HfSe₂ (P4₂/nmc) by PBEsol => volume 22.9 Å³/atom
Sn₄GeSiO₈ (P3m1) by LDA => calculated band gap 1.28 eV